Calculations on Mn at the Ni position in tetragonal W$_{6}$PtNi (#123) (1 in 4) with PBEsol+DMFT yield a largest local d moment surviving at long times in the paramagnet of 2.443 μB and a largest unscreened (instantaneous) d-shell local moment of 2.955 μB.

With PBEsol+DMFT, we obtain for orthorhombic MoW$_{2}$Ni$_{3}$P$_{3}$ (#38) a largest local d moment surviving at long times in the paramagnet of 0.159 μB, a largest unscreened (instantaneous) d-shell local moment of 1.749 μB and a ratio of the quasiparticle effective mass to the band mass of 1.118.

With PBEsol+DMFT, we obtain for tetragonal TiAu$_{2}$Ga (#123) a largest local d moment surviving at long times in the paramagnet of 0.508 μB, a largest unscreened (instantaneous) d-shell local moment of 1.682 μB and a ratio of the quasiparticle effective mass to the band mass of 1.424.

Calculations on VTe4 (P4/mcc) with PBEsol+DMFT yield a largest local d moment surviving at long times in the paramagnet of 0.513 μB, a largest unscreened (instantaneous) d-shell local moment of 1.967 μB and a ratio of the quasiparticle effective mass to the band mass of 1.482.

With PBEsol+DMFT, we obtain for O at the F position in elpasolite Rb$_{2}$NaTiF$_{6}$ (1 in 24) a largest local d moment surviving at long times in the paramagnet of 0.974 μB and a largest unscreened (instantaneous) d-shell local moment of 1.219 μB.

Calculations on a neutral In-on-Co antisite defect in rhombohedral InCoF$_{6}$ (#148) (32-atom cell) with PBEsol+DMFT yield a largest local d moment surviving at long times in the paramagnet of 3.814 μB and a largest unscreened (instantaneous) d-shell local moment of 3.836 μB.

With PBEsol+DMFT, we obtain for a neutral Co vacancy (next to 10 Co and 2 Ta) in tetragonal TaCo$_{8}$ (#139) (27-atom cell) a largest local d moment surviving at long times in the paramagnet of 0.733 μB and a largest unscreened (instantaneous) d-shell local moment of 1.605 μB.

With PBEsol+DMFT, we obtain for In at the Nb position in AlB2-type NbB$_{2}$ (#191) (1 in 8) a largest local d moment surviving at long times in the paramagnet of 0.126 μB and a largest unscreened (instantaneous) d-shell local moment of 1.692 μB.

Calculations on IrRh2Zn (I-4m2) with PBEsol+DMFT yield a largest local d moment surviving at long times in the paramagnet of 0.074 μB, a largest unscreened (instantaneous) d-shell local moment of 1.235 μB and a ratio of the quasiparticle effective mass to the band mass of 1.096.

Calculations on a neutral Ti-on-La antisite in BaLaTi2O5 (P4/mmm) (36-atom cell) with PBEsol+DMFT yield a largest local d moment surviving at long times in the paramagnet of 0.683 μB and a largest unscreened (instantaneous) d-shell local moment of 1.619 μB.

Calculations on Au at the Pt position in tetragonal HfCoPt$_{2}$ (#123) (12.5% Au) with PBEsol+DMFT yield a largest local d moment surviving at long times in the paramagnet of 0.446 μB and a largest unscreened (instantaneous) d-shell local moment of 1.463 μB.

Calculations on the (100) surface of Ta4W3Mo4 (C2/m) (14.3 Å film) with PBEsol+DMFT yield a largest local d moment surviving at long times in the paramagnet of 0.078 μB, a largest unscreened (instantaneous) d-shell local moment of 1.746 μB and a ratio of the quasiparticle effective mass to the band mass of 1.032.

With PBEsol+DMFT, we obtain for ErFe2Si2 (I4/mmm) a largest local d moment surviving at long times in the paramagnet of 0.394 μB and a largest unscreened (instantaneous) d-shell local moment of 1.718 μB.

With PBEsol+DMFT, we obtain for F substituting for Cl (14-fold site) in YH6Cu3O6Cl3 (P-3m1) (1 in 6) (remark: not the ground state) a largest local d moment surviving at long times in the paramagnet of 0.901 μB and a largest unscreened (instantaneous) d-shell local moment of 0.956 μB.

Calculations on Sc6CrTe2 (P-62m) with PBEsol+DMFT yield a largest local d moment surviving at long times in the paramagnet of 0.373 μB and a largest unscreened (instantaneous) d-shell local moment of 2.194 μB.

With PBEsol+DMFT, we obtain for Cd at the Zn position (12-fold site) in cubic Ti$_{3}$Zn$_{3}$N (#227) (1 in 12) a largest local d moment surviving at long times in the paramagnet of 0.256 μB and a largest unscreened (instantaneous) d-shell local moment of 1.640 μB.

Calculations on Cu at the Ir position (4-fold site) in tetragonal Mg$_{2}$MnIr$_{5}$B$_{2}$ (#127) (1 in 20) with PBEsol+DMFT (remark: not the ground state) yield a largest local d moment surviving at long times in the paramagnet of 3.388 μB and a largest unscreened (instantaneous) d-shell local moment of 3.590 μB.

With PBEsol+DMFT, we obtain for orthorhombic MoCS (#36) a largest local d moment surviving at long times in the paramagnet of 0.066 μB, a largest unscreened (instantaneous) d-shell local moment of 1.733 μB and a ratio of the quasiparticle effective mass to the band mass of 1.098.

With PBEsol+DMFT, we obtain for Ni at the Zn position in kesterite-type Cu$_{2}$ZnGeTe$_{4}$ (1 in 4) a largest local d moment surviving at long times in the paramagnet of 0.468 μB and a largest unscreened (instantaneous) d-shell local moment of 1.014 μB.

With PBEsol+DMFT, we obtain for a (101)-cut slab of Ti$_{3}$MoCo$_{2}$ (about 9 Å thick ({310} on the underlying cubic axes)) a largest local d moment surviving at long times in the paramagnet of 0.306 μB, a largest unscreened (instantaneous) d-shell local moment of 1.783 μB and a ratio of the quasiparticle effective mass to the band mass of 1.306.

With PBEsol+DMFT, we obtain for orthorhombic In$_{2}$VO$_{5}$(001) (#63) (5.1 Å film) a largest local d moment surviving at long times in the paramagnet of 0.912 μB and a largest unscreened (instantaneous) d-shell local moment of 1.548 μB.

With PBEsol+DMFT, we obtain for a neutral Te vacancy in MoCu3Te4 (P-43m) (32-atom cell) a largest local d moment surviving at long times in the paramagnet of 0.721 μB and a largest unscreened (instantaneous) d-shell local moment of 1.956 μB.

With PBEsol+DMFT, we obtain for orthorhombic NbSn(001) (#63) (11.1 Å film) a largest local d moment surviving at long times in the paramagnet of 0.239 μB, a largest unscreened (instantaneous) d-shell local moment of 1.820 μB and a ratio of the quasiparticle effective mass to the band mass of 1.173.

Calculations on monoclinic Na$_{2}$MoCl$_{5}$F (#8) with PBEsol+DMFT yield a largest local d moment surviving at long times in the paramagnet of 1.865 μB and a largest unscreened (instantaneous) d-shell local moment of 2.243 μB.